Calculated properties

Cs3Au3Sb2 [No. 166] by DFT (r2SCAN) → electronic permittivity 6.97, lowest optical vibration at Γ 22 cm⁻¹, highest vibration at Γ, with the longitudinal shift 186 cm⁻¹